Formula & System & Method & Remark & Result \\
\hline
α-cristobalite SiO2(101) with 4.9 single silanols per nm² & O atom (in C9H17N2O3Ti; bonded to 2 O) of the adsorbed product of the step O-Ti(C5H5)(NMe2)2* + O3 → O-Ti(NMe2)2(C5H5O3)* (earlier: TiCp(NMe2)3 binds at O-H and loses NMe2 as HNMe2), coverage 0.61 per nm² & r²SCAN ΔSCF on r²SCAN+rVV10 geometries & not checked against measurements; the product may have lower forms & initial-state part of the O 1s shift (relative to O bonded to 2 O in gaseous O3) -4.52 eV \\
fluorinated monoclinic HfO$_2$(001) with 7.6 × 10¹⁴ bridging F atoms/cm² & O atom (bonded to Ru; one of 3 alike) of intact adsorbed RuO4, coverage 0.95 per nm² & r²SCAN ΔSCF on r²SCAN+rVV10 geometries & not checked against measurements; one of several forms of this termination; the surface is metastable, as it has a lower form & initial-state contribution to the O 1s core-level shift relative to O bonded to Ru in gas-phase RuO$_4$ 0.90 eV \\